First-principles data

DD-PBE0 on HSE06 geometries run on baddeleyite (zirconium(IV) oxide), Ge_{Zr}-Oᵢ associate, charge +1, spin 1/2, about C1 symmetry, nucleus: Zr with 8 O at 2.07 to 2.83 Å, 2.21 Å from the atom with the most spin finished: ⁹¹Zr nuclear quadrupole coupling constant (NQCC) = 28.5 MHz, net spin within the atom's Voronoi cell = -0.001 electrons
PBEsol on HSE06 geometries run on HfZrO4 [Pc], F on O's site next to F on O's site, polar orthorhombic phase, Hf and Zr in alternate (001) planes, charge -1, spin 1/2, on the O site with 1 Hf and 2 Zr at a mean 2.11 Å and the O site with 1 Hf and 2 Zr at a mean 2.11 Å, about C1 symmetry, nucleus: Zr with 6 O at 2.09 to 2.55 Å and 1 F at 2.14 Å, 3.31 Å from the atom with the most spin (remark: not checked against measurements; this charge is never the stable one) finished: ⁹¹Zr nuclear quadrupole coupling constant (NQCC) = 34.6 MHz